Q: What does r²SCAN give for the (110) surface of CaMgSi2O6 [C2/c] (ending in O over Ca)?
A: The Δz of surface O (positive away from the slab center) is 0.04 Å.

Task: estimate the r²SCAN+rVV10 result for a (001) slab of C24H22Na2O12P4 [No. 2] (outermost layer Na, subsurface O).
Answer: Δz of surface Na (positive away from the slab center) -0.33 Å

Q: What does r²SCAN give for a (001) slab of TiErGe [No. 129] (outermost layer Er, subsurface Ge)?
A: The Δz of surface Er (positive away from the slab center) is -0.09 Å.

Task: estimate the r²SCAN result for a (10-1) slab of barytocalcite BaCaC2O6 (outermost layer O, subsurface BaCO).
Answer: Δz of surface O (positive away from the slab center) -0.86 Å

Task: estimate the r²SCAN result for a (10-11) slab of Hg2Y [No. 191] (outermost layer Hg, subsurface Y).
Answer: Δz of surface Hg (positive away from the slab center) -0.09 Å

Task: estimate the r²SCAN+U result for the (010) surface of BiCo2BP2O10 [P21/m] (ending in half a plane of O over half a plane of O, P, Co, O, O, BiBO2, O, O, Co, P and 2 O).
Answer: Δz of surface O (positive away from the slab center) 0.03 Å

Q: What does r²SCAN give for the (100) surface of half-Heusler TiNiSn [F-43m] (ending in half a plane of Ni over TiSn)?
A: The Δz of surface Ni (positive away from the slab center) is -0.24 Å.

Task: estimate the r²SCAN result for a (010) slab of Mg5Ca2Si8O22F2 [No. 12] (outermost layer half a layer of O, subsurface Ca).
Answer: Δz of surface O (positive away from the slab center) -0.03 Å

Task: estimate the r²SCAN+U result for a (11-21) slab of MnCaTeO6 [No. 149] (outermost layer half a layer of O, subsurface half a layer of CaO2, half a layer of O and MnTe).
Answer: Δz of surface O (positive away from the slab center) 0.00 Å

Task: estimate the r²SCAN result for a (10-11) slab of Co3Ta [No. 166] (outermost layer half a layer of Co, subsurface 2 Co and Co).
Answer: Δz of surface Co (positive away from the slab center) -0.07 Å

Q: What does r²SCAN+rVV10 give for a (10-1) slab of ZnC4N2S4O8F12 [No. 14] (outermost layer F (out of OF), subsurface F (out of NF), C, F, O, SF, O, N (out of NF), CF, O (out of OF), F, O, S, Zn, S, O, F, OF, CF, NF, C, O, F, SF, O, O, SF, F, O, C, NF, CF, OF and F)?
A: The Δz of surface F (positive away from the slab center) is -0.06 Å.

Q: What does r²SCAN give for the (001) surface of ZrRhP [Pnma] (ending in Rh over P)?
A: The Δz of surface Rh (positive away from the slab center) is -0.26 Å.

Q: What does r²SCAN+U give for a (11-20) slab of VKCs2F6 [No. 166] (outermost layer 2 F, subsurface Cs2KVF2)?
A: The Δz of surface F (positive away from the slab center) is -0.22 Å.

Q: What does r²SCAN give for a (10-14) slab of SnZnSm [No. 194] (outermost layer Zn, subsurface Sn, Sn, Zn and 4 Sm)?
A: The Δz of surface Zn (positive away from the slab center) is -0.53 Å.

Task: estimate the r²SCAN result for the (100) surface of Ba3GeO5 [P4/ncc] (ending in Ba over O).
Answer: Δz of surface Ba (positive away from the slab center) -0.37 Å

Q: What does r²SCAN+U give for the (101) surface of AgFe(SO4)2 [C2/m] (ending in O over O and 2 O)?
A: The Δz of surface O (positive away from the slab center) is 0.31 Å.